With r2SCAN meta-GGA, we obtain for CuIrS₄Sn (Imma, No. 74) (calculated at 600 K) a third-order anharmonic force in classically sampled thermal configurations as a percent of the harmonic force of 21, a four-phonon share of heat-carrying phonon scattering in per cent of 18 and a wave-like tunneling share of κ_L in percent of 8.

With r2SCAN meta-GGA, we obtain for Ag₄Se₄Zr (I-42m, No. 121) (remark: signs depend on the cell's orientation) a second harmonic generation (SHG) coefficient d14 of 27.6 pm/V.